Computed values

Within DFT-HSE06, tetragonal Ba2As (I4/mmm) (biaxially strained by -1.5% in the (100) plane) is found to have a density of states within about 0.2 eV of the Fermi level of 0.393 states/eV per atom, an energy relative to the unstrained cell of 4.294 meV/atom and a mean in-plane stress, positive in tension of -1.145 GPa.

Within DFT-HSE06, orthorhombic Ba3SrHf4O12 (Amm2) (biaxially strained by +2.4% in the (001) plane) is found to have a calculated band gap of 5.08 eV.